According to r2SCAN+rVV10 on rescaled rev-vdW-DF2 geometries, subsurface interstitial N under the Ru(0001) surface (the most weakly bound atom of an adsorbed layer of 5.2 N atoms/nm² (3 per cell), with the others left on the surface, most stable site 2.15 to 4.3 Å deep) (remark: the same calculation in rev-vdW-DF2 missed its lab check on pure metals) has an energy relative to N on the surface of 2.28 eV.
According to r2SCAN, an O atom (bonded to 2 In and 1 Ga; 3.94 Å from the defect) at interstitial H (charge +1; as a hydroxyl; nearest metals Ga at 2.3 Å, In at 2.5 Å, In at 2.5 Å, Ga at 2.7 Å and Ga at 2.9 Å) in amorphous In-Ga oxide (In:Ga = 1:2) (remark: not checked against measurements; a learned potential made the glass; without the cell's charged background, about 0.2 eV higher per unit of positive charge; with the core hole its sign may differ) has an initial-state O 1s binding-energy shift (relative to its element's mean in the defect-free film) of -0.31 eV and an initial-state O 1s binding-energy shift (relative to the same atom without the defect) of 0.16 eV.
According to r2SCAN, an O atom (bonded to 4 In at 2.06 to 2.44 Å) in In-Ga-Zn oxide (amorphous, 5:1:6 metal atomic ratio) (pristine, quenched model 2) (remark: such values missed their lab check; a learned potential made the glass) has a quadrupole coupling C_Q of ¹⁷O of -1.30 MHz and a field-gradient asymmetry η of 0.66.
At the harmonic transition-state theory on rev-vdW-DF2 level, the reaction CH* + O* → OH* + C* on Rh(211) (remark: this method missed its lab check on barriers) shows a log10 of the forward rate constant in s⁻¹ (200 °C, per site at unit coverages) of 2.8, a log10 of the forward rate constant in s⁻¹ (300 °C, per site at unit coverages) of 4.5, a log10 of the forward rate constant in s⁻¹ (400 °C, per site at unit coverages) of 5.8 and a log10 of the backward rate constant in s⁻¹ (300 °C, per site at unit coverages) of 2.2.
According to DD-PBE0 on HSE06 geometries, a vacancy of O next to a vacancy of O in HfZrO4 (space group Pc) (polar orthorhombic phase, Hf and Zr in alternate (001) planes, charge +1, spin 1/2, on the O site with 1 Hf and 2 Zr at a mean 2.11 Å and the O site with 2 Hf and 2 Zr at a mean 2.19 Å, about C1 symmetry, nucleus: Zr with 6 O at 2.10 to 2.21 Å, with the most spin) (remark: the isotropic part lacks core polarization) has an axial ⁹¹Zr hyperfine coupling b (A∥ = a + 2b) of -14.3 MHz.
At the PBEsol level, He migration by the interstitial mechanism in W (space group Im-3m) (path: the lowest for long-range travel) (remark: this method missed its lab check) shows a migration volume (positive if pressure raises the barrier) of 0.3 Å³, a slope of the migration barrier with tensile biaxial strain in the (110) plane (minimum over orientations) of -40 meV/%, a slope of the migration barrier with tensile biaxial strain in the (110) plane (maximum over orientations) of 9 meV/%, a slope of the migration barrier with tensile strain under uniaxial stress along [100] (minimum over orientations) of -16 meV/% and a slope of the migration barrier with tensile strain under uniaxial stress along [100] (maximum over orientations) of 4 meV/%.
At the r2SCAN+rVV10 level, a gain peak (mostly the antisymmetric deformation of CH3 bonded to N; the higher in wavenumber of 2 such) in the infrared difference spectrum (after less before, reacting groups only, field normal to the surface, 20 cm-1 line width) of the step N-H* + SiMe3(NMe2) → N-SiMe2(NMe2)* + CH4 on (0001) face of beta-Si3N4 carrying 6.0 NH2 sites and 6.0 NH sites per nm² (computational cell 1.5 nm² in area) (remark: not checked against measurements; the product may have lower forms) shows an infrared intensity gained (per cell, as that of one line of the same height) of 12 km/mol.
At the RPBE//rev-vdW-DF2 level, the reaction Al(dmap)(CH3)* → Al(dmap)* + CH3* on Al-terminated θ-CuAl2(001) (dmap: 1-dimethylamino-2-propoxide) shows an activation barrier from the adsorbed reactant of 0.69 eV.